{"formula": "Ga4N2PAs", "sg": "Cm", "case": "neutral N antisite on the P site, 32-atom supercell", "xc": "r2SCAN", "average displacement of first-nearest-neighbor atoms away from the defect site [Å]": -0.242, "maximum displacement of a host atom from its unrelaxed position [Å]": 0.286}
{"formula": "La2AuGe", "sg": "P2_1/m", "case": "neutral vacancy on the Ge sublattice, 32-atom supercell", "xc": "r2SCAN", "average displacement of first-nearest-neighbor atoms away from the defect site [Å]": 0.029, "maximum displacement of a host atom from its unrelaxed position [Å]": 0.133}